{"formula": "isolated iridium adatom on the (110) surface of copper subjected to 3% tensile biaxial strain", "xc": "transition-state theory on PBEsol with r2SCAN+rVV10's prefactor", "remark": "not checked against measurements; the adatom is metastable, as it's lower once it enters or rearranges the surface", "single-path hopping rate in the second most favorable direction at 25 °C [s⁻¹]": 5.5e-24, "single-path hopping rate in the second most favorable direction at 100 °C [s⁻¹]": 7.6e-17, "single-path hopping rate in the second most favorable direction at 250 °C [s⁻¹]": 1e-08, "single-path hopping rate in the second most favorable direction at 400 °C [s⁻¹]": 0.00034}